Simulation summary

| formula | space group | system | measured | method | result |
|---|---|---|---|---|---|
| monoclinic AlNbO4 | C2/m | (001) surface | - | the study of adsorption in HSE06+D4 (starting from r²SCAN's structures) | HSE06-D4 E_ad of H 0.41 eV |
| CuAlTeSe | Cc | (010)-oriented surface | - | band alignment (HSE06, as a correction to r²SCAN+rVV10) | minimum band offset relative to CdTe (HSE06) 0.01 eV; HSE06 valence band offset (hole barrier) from CdTe at the most stable surface 0.01 eV; electron injection barrier from CdTe at the most stable face (HSE06) 0.64 eV |
| Zr2BS | P63/mmc | - | - | r²SCAN+rVV10 | elongation of the Wulff shape 1; equilibrium morphology flatness 1.02; fraction of the Wulff shape covered by the predominant {hkl} family 42 %; average surface energy γ_avg of the Wulff particle 2.024 J/m²; formation energy of a 5 nm nanoparticle -1.140 eV per atom; degree of sphericity of the equilibrium crystal habit 0.94 |
| Sc₄ZnGa₃ | Amm2 | helium interstitial | - | r²SCAN | change in total magnetization of the cell upon insertion of one He atom -0.66 μB |
| Fe₆CoSi | R-3m | double counting: fixed, kelvin: 600 | - | r²SCAN+DMFT at 600 K with a fixed double counting, paramagnetic | E_g (DMFT, paramagnetic) 0.0 eV; largest long-time local moment (z component, paramagnetic DMFT) 2.22 μB; largest unscreened (instantaneous) local moment along one axis within DMFT 2.55 μB |
| SrSiF6 | R-3m | - | - | r²SCAN+U | bulk modulus K 71 GPa |
| ZB gallium arsenide | - | - | band gap 1.43 eV (sphalerite, at Γ) | DD-r²SCANH with spin-orbit coupling | theoretical VBM–CBM gap 1.36 eV |
| Dy₂MgSi₂ | P4/mbm | (110)-oriented surface | - | r²SCAN | WF 3.35 eV |
| Al₄SbP₃ | Amm2 | - | - | r²SCAN+rVV10 | theoretical VBM–CBM gap 0.64 eV |
| FeSe2 | Pa-3 | (110) surface, no spin | - | r²SCAN | surface energy 1.25 J/m² |
| KLiTe | P4/nmm | - | - | HSEsol | theoretical direct band gap 3.30 eV; theoretical E_g (with SOC) 3.03 eV; calculated density 3.31 g/cc; decomposition energy (negative if stable) -59 meV atom⁻¹ |
| Mn2FeCr3O8 | R-3m | - | - | r²SCAN+U | formation enthalpy -2.21 eV per atom |